DFT results

When Sn$_3$SiAs$_4$S$_4$ (P1) is calculated with vdW-DF2 (remark: doubtful: it relaxed to a cell whose proportions differ from the given one's by over 8%), the hole mass (harmonic mean over directions) is 1.231 m_e and the energy of mixing from SiAsS and SnAsS in the P-1 structure is 7.074 meV/atom.
We ran rev-vdW-DF2 on NbTeSeI$_2$ (C2/m) and found that its hole mass (harmonic mean over directions) is 1.129 m_e.
We ran r2SCAN on Al$_4$InAsSb$_3$P (Cm) and found that its hole mass (harmonic mean over directions) is 0.298 m_e and its energy of mixing from InAl4AsSb4 and InAl4AsP4 in the Imm2 structure is 32.07 meV/atom.
We ran r2SCAN+D3(BJ) on a 2D sheet of ReTe$_2$ (P-1) (1-layer-thick film) and found that its hole mass (harmonic mean over directions) is 1.038 m_e.